When chalcopyrite InLiTe2 in I-42d (+3% biaxial strain in the (001) plane) is calculated with PBEsol, the lowest optical phonon at the zone centre (negative if imaginary) is 38.47 cm⁻¹.
We ran PBE on orthorhombic MgCaAsBr in Pmm2 (on the lattice of CaMgAsI) (remark: doubtful: differences from other cells or methods may come from unequal k-meshes, smearings or other settings) and found that its mean electronic relative permittivity is 5.044 and its long-wavelength refractive index (mean over directions) is 2.246.